tetragonal YSi2 (101) grown on rhombohedral RbHoS2 (10-11) by r²SCAN+rVV10 (remark: this method failed a lab check: work of separation) → ideal work of separation 1.18 J/m2
Ni2Si on ZnTe(110) by r²SCAN with HSE06 band edges (remark: this method failed a lab check: a barrier's change between two contacts on one III–V crystal; this method failed a lab check: a barrier's change between two nitrides or other such compounds on Si or Ge) → n-type Schottky barrier height 1.05 eV, p-type Schottky barrier height 0.91 eV